Calculated properties

Compound  Space group  Case  Functional  Remark  Result
alpha-Al2O3  No. 167  Al vacancy neighboring Cl at the O position, charge +1, spin 1/2, about C1 symmetry, nucleus: O with 4 Al at 1.87 to 2.00 Å, 2.33 Å from the atom with the most spin  DFT-HSE06  the ground state is unsure  isotropic ¹⁷O hyperfine coupling a -15.0 MHz; axial ¹⁷O hyperfine coupling b (A∥ = a + 2b) -11.7 MHz; quadrupole coupling eQVzz/h of ¹⁷O 2.32 MHz; field-gradient asymmetry η 0.52; net spin on the atom (in its Voronoi cell) 0.064 electrons; net s spin on the atom (in its PAW sphere) 0.002 electrons
quartz (SiO2)  No. 154  P at the Si position neighboring P at the Si position, charge +1, spin 1/2, about C1 symmetry, nucleus: O with 1 P at 1.60 Å and 1 Si at 1.64 Å, 1.6 Å from the atom with the most spin  DD-PBE0 on HSE06 geometries  this charge is never the stable one  isotropic ¹⁷O hyperfine coupling a -110 MHz; axial ¹⁷O hyperfine coupling b (A∥ = a + 2b) -26.3 MHz; quadrupole coupling eQVzz/h of ¹⁷O -6.54 MHz; net spin on the atom (in its Voronoi cell) 0.148 electrons
HfO2  No. 29  interstitial H neighboring interstitial H, charge +1, spin 1/2, about C1 symmetry, nucleus: O with 1 H at 1.04 Å and 3 Hf at 2.11 to 2.32 Å, 1.04 Å from the atom with the most spin  DD-PBE0 on HSE06 geometries  this charge is never the stable one; the electron may be partly the host's own  isotropic ¹⁷O hyperfine coupling a -108 MHz; axial ¹⁷O hyperfine coupling b (A∥ = a + 2b) -15.6 MHz; quadrupole coupling eQVzz/h of ¹⁷O -5.44 MHz; net spin on the atom (in its Voronoi cell) 0.098 electrons